compound & symmetry & system & method & remark & result \\
\hline
zinc-blende ZnS & - & Na in an interstitial position, in the growth that favours it most, with chemical potentials relative to the elements of -1.02 eV for Na & r2SCAN with HSE06 band edges & a lower state may be missing; not checked against measurements & defect formation energy at the valence band maximum (q = +1) -0.36 eV; defect formation enthalpy with the Fermi energy at midgap 1.33 eV \\
cubic Al4 As1 Sb3 & P-43m & Bi dopant on a Sb site, an ordered alloy, in the growth that favours it most, with chemical potentials relative to the elements of 0 eV for Bi and -0.48 eV for Sb & r2SCAN+rVV10 with HSE06 band edges & not checked against measurements & defect formation energy at the valence band maximum (q = 0) 0.12 eV; defect formation enthalpy with the Fermi energy at midgap 0.12 eV \\
wurtzite CdSe & P63mc & Au dopant on a Cd site, in the growth that favours it most, with chemical potentials relative to the elements of 0 eV for Au and -1.27 eV for Cd & r2SCAN+rVV10 with HSE06 band edges & an unsure finite-size correction; not checked against measurements & defect formation energy at the valence band maximum (q = +3) 2.14 eV \\
beta-Si3N4 & - & Y dopant on a Si site, in the growth that favours it most, with chemical potentials relative to the elements of -3.21 eV for Y and -1.6 eV for Si & r2SCAN with HSE06 band edges & not converged with the cell's size; not checked against measurements & defect formation energy at the valence band maximum (q = -2) 12.09 eV \\